Calculated properties

Crystal  Symmetry  Theory  Remark  Result
BaMg(CO3)2  R-3c  DFT-r2SCAN  -  axial strain εa (%) at a volume strain of 1% 0.12; % change in c per 1% change in cell volume 0.76
C6H8MnO4S2  P2_12_12  r²SCAN+rVV10  -  axial strain εa (%) at a volume strain of 1% 0.73; percentage b-axis strain at 1% volumetric strain -0.03; % change in c per 1% change in cell volume 0.30
Zr3Ta2C5  R-3m  DFT-r2SCAN  -  axial strain εa (%) at a volume strain of 1% 0.34; % change in c per 1% change in cell volume 0.33
ZnInGaSeS3  P1  DFT-r2SCAN  -  axial strain εa (%) at a volume strain of 1% 0.38; percentage b-axis strain at 1% volumetric strain 0.37; % change in c per 1% change in cell volume 0.26
orthorhombic palladium diselenide  -  r²SCAN+rVV10  -  axial strain εa (%) at a volume strain of 1% -0.04; percentage b-axis strain at 1% volumetric strain 0.03; % change in c per 1% change in cell volume 1.01
Pb3Zr2TiO9  Cm  DFT-r2SCAN  -  axial strain εa (%) at a volume strain of 1% 0.51; percentage b-axis strain at 1% volumetric strain 0.29; % change in c per 1% change in cell volume 0.21
thortveitite-type Sc2Ge2O7  C2/m  DFT-r2SCAN  -  axial strain εa (%) at a volume strain of 1% 0.27; percentage b-axis strain at 1% volumetric strain 0.47; % change in c per 1% change in cell volume 0.31
CaHfV2O8  I-4m2  DFT-r2SCAN  -  axial strain εa (%) at a volume strain of 1% 0.40; % change in c per 1% change in cell volume 0.21
Chevrel-phase lanthanum molybdenum sulfide  -  DFT-r2SCAN  -  axial strain εa (%) at a volume strain of 1% 0.43; % change in c per 1% change in cell volume 0.14
CaPdPt2O6  Cmmm  DFT-r2SCAN  -  axial strain εa (%) at a volume strain of 1% 0.30; percentage b-axis strain at 1% volumetric strain 0.30; % change in c per 1% change in cell volume 0.39
LaFeSi  P4/nmm  DFT-r2SCAN  -  axial strain εa (%) at a volume strain of 1% 0.23; % change in c per 1% change in cell volume 0.54
PrZn2  Imma  DFT-r2SCAN  -  axial strain εa (%) at a volume strain of 1% 0.19; percentage b-axis strain at 1% volumetric strain 0.24; % change in c per 1% change in cell volume 0.58
Zr2Al3C4  P6_3/mmc  DFT-r2SCAN  -  axial strain εa (%) at a volume strain of 1% 0.31; % change in c per 1% change in cell volume 0.39
As2Se3  R-3m  r²SCAN+rVV10  -  axial strain εa (%) at a volume strain of 1% 0.13; % change in c per 1% change in cell volume 0.74
InMo3Te3  P63/m  r²SCAN+rVV10  -  axial strain εa (%) at a volume strain of 1% 0.48; % change in c per 1% change in cell volume 0.05
B11 ZrAg  -  DFT-r2SCAN  -  axial strain εa (%) at a volume strain of 1% 0.33; % change in c per 1% change in cell volume 0.34
Mg2Ti3O8  P6_3mc  DFT-r2SCAN  -  axial strain εa (%) at a volume strain of 1% 0.20; % change in c per 1% change in cell volume 0.60
Y2FeC4  Ibam  DFT-r2SCAN  -  axial strain εa (%) at a volume strain of 1% 0.19; percentage b-axis strain at 1% volumetric strain 0.52; % change in c per 1% change in cell volume 0.29
Ruddlesden–Popper La2Ag2Ti3O10  -  DFT-r2SCAN  -  axial strain εa (%) at a volume strain of 1% 0.19; % change in c per 1% change in cell volume 0.62
Sn3(PO4)F3  R3  DFT-r2SCAN  -  axial strain εa (%) at a volume strain of 1% 0.41; % change in c per 1% change in cell volume 0.19
minium (lead(II,IV) oxide)  -  DFT-r2SCAN  -  axial strain εa (%) at a volume strain of 1% 0.41; % change in c per 1% change in cell volume 0.18
Ba2InO3F  P4/nmm  DFT-r2SCAN  -  axial strain εa (%) at a volume strain of 1% 0.29; % change in c per 1% change in cell volume 0.42
FePO4  Cmcm  r²SCAN+U  -  axial strain εa (%) at a volume strain of 1% 0.10; percentage b-axis strain at 1% volumetric strain 0.40; % change in c per 1% change in cell volume 0.49
ThCu2  P6/mmm  DFT-r2SCAN  -  axial strain εa (%) at a volume strain of 1% 0.20; % change in c per 1% change in cell volume 0.59
dizirconium silicide (Zr2Si)  I4/mcm  DFT-r2SCAN  -  axial strain εa (%) at a volume strain of 1% 0.34; % change in c per 1% change in cell volume 0.33
Sr3Lu2O6  I4/mmm  DFT-r2SCAN  -  axial strain εa (%) at a volume strain of 1% 0.29; % change in c per 1% change in cell volume 0.41
tetragonal tantalum metal  P-42_1m  DFT-r2SCAN  In frozen waves, with the same functional and other k-points, the mode nearest to the one at 4i cm⁻¹ lies at 11, so that frequency is doubtful  axial strain εa (%) at a volume strain of 1% 0.34; % change in c per 1% change in cell volume 0.32
BaTm2O4  Pnma  DFT-r2SCAN  -  axial strain εa (%) at a volume strain of 1% 0.39; percentage b-axis strain at 1% volumetric strain 0.27; % change in c per 1% change in cell volume 0.34
MoRu7  P-6m2  DFT-r2SCAN  -  axial strain εa (%) at a volume strain of 1% 0.35; % change in c per 1% change in cell volume 0.30
Li2CrF6  P2_1/c  r²SCAN+U  -  axial strain εa (%) at a volume strain of 1% 0.33; percentage b-axis strain at 1% volumetric strain 0.33; % change in c per 1% change in cell volume 0.33
geikielite (magnesium metatitanate)  R-3  DFT-r2SCAN  -  axial strain εa (%) at a volume strain of 1% 0.28; % change in c per 1% change in cell volume 0.44
K2Pd3S4  Fddd  DFT-r2SCAN  -  axial strain εa (%) at a volume strain of 1% 0.09; percentage b-axis strain at 1% volumetric strain 0.24; % change in c per 1% change in cell volume 0.67